Compound	Space group	Functional	Cohesive energy Ec [eV per atom]
H₂NNa	Pmmn, No. 59	AFQMC	3.067
CdPbS₂	R3̄m, No. 166	AFQMC	3.310